crystal	case	functional	remark	result
amorphous In₂O₃ with an O vacancy	sample #1, 180 atoms	HISS + transition-state theory with r2SCAN prefactors	a learned potential made the glass; not checked against measurements; corrected for the glass's own relaxation; a lower path may be missing	log10 diffusion coefficient (cm²/s) of the defect with charge +2 at T = 100 °C -13.9; log10 diffusion coefficient (cm²/s) of the defect with charge +2 at T = 200 °C -11.1; log10 diffusion coefficient (cm²/s) of the defect with charge +2 at T = 300 °C -9.4; log10 diffusion coefficient (cm²/s) of the defect with charge +2 at T = 400 °C -8.2
bare copper(111)	reaction [C4H9S]* + TaCl5 → Cl* + [C4H9S]TaCl4 at a full inhibitor layer of butanethiol (bound by BuSH → C4H9S* + ½ H2; 6.1 per nm²), less one molecule per cell,, A = 1.48 nm², P = 10 Pa	transition-state theory on r2SCAN+rVV10	not checked against measurements; from a constrained structure, not a true saddle; the top may be a constrained point on the way into the layer; with estimated vibrations	activation energy of the reaction from the adsorbed state, from the local Arrhenius slope at 400 °C 1.00 eV; base-10 logarithm of the Arrhenius A factor for reaction from the adsorbed precursor state in s⁻¹ at 400 °C 12.2; base-10 logarithm of the unimolecular rate constant from the adsorbed state in s⁻¹ at 400 °C 4.7; log10 of the reaction probability at 400 °C -7.4